DFT results

The initial uptake of tricarbonyl(trimethylenemethane)ruthenium after the inhibitor aniline (100 Pa; a layer with a one-molecule gap in each cell wherever it stays) on bare Ru(0001) versus amorphous SiO2 with 4.1 F per nm² (precursor partial pressure 10 Pa) was studied in transition-state theory on optB88-vdW//r2SCAN+rVV10 (no better than guessing on published processes) (remark: r2SCAN+rVV10 missed its lab check on sticking probabilities; first steps on ideal surfaces, not a film's selectivity; one patch of a glass that a learned potential made; the slab has a lower form; this approach missed its lab check on selectivity; uptake on Ru(0001) may be too high; uptake on fluorinated SiO2 may be too low), where its log10 of the uptake rate on Ru(0001) over that on fluorinated SiO2 (150 °C) equals 19.2, its log10 of the uptake rate on Ru(0001) over that on fluorinated SiO2 (250 °C) equals 16.2 and its log10 of the uptake rate on Ru(0001) over that on fluorinated SiO2 (350 °C) equals 14.2.